Compound; Space group; Method; Result
La1 Ru2 Y1 Zn1; Imm2; r2SCAN meta-GGA; "mean Bader basin volume (La) 21.6 Å³; mean Bader basin volume (Y) 16.0 Å³; mean Bader basin volume (Ru) 24.0 Å³; mean Bader basin volume (Zn) 17.6 Å³"
Ir1 Ni1 Ta1; P63/mmc; r2SCAN meta-GGA; "mean Bader basin volume (Ta) 12.1 Å³; mean Bader basin volume (Ni) 11.6 Å³; mean Bader basin volume (Ir) 18.1 Å³"
Cu2 Pd1 Sr8; C2/m; r2SCAN+rVV10; "mean Bader basin volume (Sr) 41.3 Å³; mean Bader basin volume (Pd) 53.0 Å³; mean Bader basin volume (Cu) 43.7 Å³"
Ni1 Zn2 Zr1; Cmcm; r2SCAN meta-GGA; "mean Bader basin volume (Zr) 14.9 Å³; mean Bader basin volume (Ni) 15.2 Å³; mean Bader basin volume (Zn) 15.0 Å³"
BaZnAlGe2; I-4m2; r2SCAN meta-GGA; "mean Bader basin volume (Ba) 27.0 Å³; mean Bader basin volume (Zn) 16.8 Å³; mean Bader basin volume (Al) 10.4 Å³; mean Bader basin volume (Ge) 30.3 Å³"
Au4 Mg1 Sc2 Sr1; R-3m; r2SCAN meta-GGA; "mean Bader basin volume (Sr) 19.9 Å³; mean Bader basin volume (Sc) 11.7 Å³; mean Bader basin volume (Mg) 5.7 Å³; mean Bader basin volume (Au) 31.5 Å³"
Sr2CdWO6; P21/c; r2SCAN meta-GGA; "mean Bader basin volume (Sr) 16.3 Å³; mean Bader basin volume (Cd) 13.7 Å³; mean Bader basin volume (W) 8.5 Å³; mean Bader basin volume (O) 13.6 Å³"
CrPt9In2; P4/mmm; r2SCAN meta-GGA; "mean Bader basin volume (Cr) 9.4 Å³; mean Bader basin volume (Pt) 17.1 Å³; mean Bader basin volume (In) 12.7 Å³"
Ag1 Pd1 Sn1; P4/nmm; r2SCAN meta-GGA; "mean Bader basin volume (Pd) 18.0 Å³; mean Bader basin volume (Ag) 18.2 Å³; mean Bader basin volume (Sn) 18.9 Å³"
Cu1 Ru3 Sc2; R-3m; r2SCAN meta-GGA; "mean Bader basin volume (Sc) 11.0 Å³; mean Bader basin volume (Ru) 19.6 Å³; mean Bader basin volume (Cu) 14.1 Å³"
O12 P3 Rb1 Th2; C2/c; r2SCAN meta-GGA; "mean Bader basin volume (Rb) 25.3 Å³; mean Bader basin volume (Th) 16.9 Å³; mean Bader basin volume (P) 2.8 Å³; mean Bader basin volume (O) 14.9 Å³"
Zr3Bi2Sb; Cmcm; r2SCAN+rVV10; "mean Bader basin volume (Zr) 17.9 Å³; mean Bader basin volume (Bi) 30.8 Å³; mean Bader basin volume (Sb) 31.6 Å³"